r2SCAN meta-GGA predicts that perovskite copper selenite has a density ρ of 5.37 g/cm³, an energy above the convex hull of competing phases of 16 meV atom⁻¹ and an energy of cohesion of 3.76 eV/atom.
r2SCAN meta-GGA predicts that barium zinc pyrophosphate (BaZnP2O7) in P-1 has a density ρ of 4.34 g/cm³, an energy above the convex hull of competing phases of -24 meV atom⁻¹ and an energy of cohesion of 5.35 eV/atom.
r2SCAN+rVV10 predicts that Y4C2I5 in C2/m has a density ρ of 5.39 g/cm³, an energy above the convex hull of competing phases of 22 meV atom⁻¹, an energy of cohesion of 4.90 eV/atom and an electronic DOS g(EF) of 0.16 per eV per atom.
r2SCAN+rVV10 gives ScNiSi in Pnma a density ρ of 4.99 g/cm³, an energy above the convex hull of competing phases of -45 meV atom⁻¹, an energy of cohesion of 5.57 eV/atom and an electronic DOS g(EF) of 0.43 per eV per atom.
r2SCAN meta-GGA gives MnCo4 in I4/m a density ρ of 8.43 g/cm³, an energy above the convex hull of competing phases of 106 meV atom⁻¹ and an energy of cohesion of 4.41 eV/atom.
r2SCAN meta-GGA predicts that Sr6Rh5O15 in R32 has a density ρ of 6.03 g/cm³, an energy above the convex hull of competing phases of -12 meV atom⁻¹ and an energy of cohesion of 5.09 eV/atom.
r2SCAN meta-GGA gives Er4PSe3 in Cmmm a density ρ of 8.56 g/cm³, an energy above the convex hull of competing phases of -1 meV atom⁻¹ and an electronic DOS g(EF) of 0.35 per eV per atom.
r2SCAN meta-GGA gives BaBi3Fe3TiO12 in P1 a density ρ of 7.25 g/cm³, an energy above the convex hull of competing phases of 16 meV atom⁻¹ and an energy of cohesion of 5.04 eV/atom.
r2SCAN meta-GGA gives TiIrBe4 in F-43m a density ρ of 7.72 g/cm³, an energy above the convex hull of competing phases of -107 meV atom⁻¹, an energy of cohesion of 5.13 eV/atom and an electronic DOS g(EF) of 0.40 per eV per atom.
vdW-DF-cx gives BiInTe in Pnma a density ρ of 7.51 g/cm³ and an energy above the convex hull of competing phases of 7 meV atom⁻¹.
r2SCAN meta-GGA predicts that Ra3Zr2O7 in I4/mmm has a density ρ of 8.00 g/cm³, an energy above the convex hull of competing phases of -1 meV atom⁻¹ and an energy of cohesion of 6.35 eV/atom.
Measurements on KHF2 (I4/mcm) find a density of 2.37 g/cm³ (α, relative density). r2SCAN+rVV10 predicts that alpha-KHF2 in I4/mcm has a density ρ of 2.52 g/cm³, an energy above the convex hull of competing phases of -48 meV atom⁻¹ and an energy of cohesion of 3.71 eV/atom.
r2SCAN+rVV10 gives Ag2TiTeO6 in R3 a density ρ of 6.24 g/cm³, an energy above the convex hull of competing phases of 2 meV atom⁻¹ and an energy of cohesion of 4.60 eV/atom.
r2SCAN meta-GGA gives Lu2MnCo2 in Immm a density ρ of 9.94 g/cm³, an energy above the convex hull of competing phases of 39 meV atom⁻¹, an energy of cohesion of 4.43 eV/atom and an electronic DOS g(EF) of 0.59 per eV per atom.
r2SCAN+rVV10 predicts that Cd2Ge2Sb3P in C2 has a density ρ of 5.56 g/cm³, an energy above the convex hull of competing phases of 62 meV atom⁻¹ and an energy of cohesion of 2.85 eV/atom.
r2SCAN+rVV10 gives Cs8Au8OsI15Br8 in Cm a density ρ of 5.74 g/cm³, an energy above the convex hull of competing phases of 113 meV atom⁻¹ and an energy of cohesion of 2.75 eV/atom.
r2SCAN meta-GGA predicts that La2CoSb4 in P-4m2 has a density ρ of 6.96 g/cm³, an energy above the convex hull of competing phases of 79 meV atom⁻¹, an energy of cohesion of 4.10 eV/atom and an electronic DOS g(EF) of 0.45 per eV per atom.
r2SCAN+rVV10 predicts that Bi8ZrAs7S24 in P1 has a density ρ of 5.26 g/cm³, an energy above the convex hull of competing phases of 80 meV atom⁻¹, an energy of cohesion of 3.40 eV/atom and an electronic DOS g(EF) of 0.14 per eV per atom.
r2SCAN meta-GGA gives Y2Bi2O7 in P21 a density ρ of 7.34 g/cm³, an energy above the convex hull of competing phases of 76 meV atom⁻¹ and an energy of cohesion of 5.29 eV/atom.
r2SCAN meta-GGA gives La2MgPd2 in P4/mbm a density ρ of 6.83 g/cm³, an energy above the convex hull of competing phases of -4 meV atom⁻¹, an energy of cohesion of 4.29 eV/atom and an electronic DOS g(EF) of 0.66 per eV per atom.
B3LYP gives Ba7ZnTa16O48 in Cm a density ρ of 6.78 g/cm³ and an energy above the convex hull of competing phases of 19 meV atom⁻¹.
r2SCAN meta-GGA gives BST50 (BaSrTi2O6) in I4mm a density ρ of 5.55 g/cm³, an energy above the convex hull of competing phases of 10 meV atom⁻¹ and an energy of cohesion of 6.45 eV/atom.
In experiments on LaSF (P4/nmm), the density is 5.54 g/cm³ (tetragonal PbFCl type, 298 K, directly measured, not X-ray). r2SCAN meta-GGA gives PbFCl-type lanthanum fluorosulfide a density ρ of 5.50 g/cm³, an energy above the convex hull of competing phases of -42 meV atom⁻¹ and an energy of cohesion of 6.05 eV/atom.
r2SCAN+U predicts that DyVO3 in Pnma has a density ρ of 7.77 g/cm³ and an energy above the convex hull of competing phases of -59 meV atom⁻¹.